DFT results

When HfMg2GeO6 (No. 8) is calculated with PBE (remark: doubtful: the cell and its end members may not have kept one structure), the energy of mixing from MgGeO3 and MgHfO3 in the C2/m structure is 37.95 meV/atom.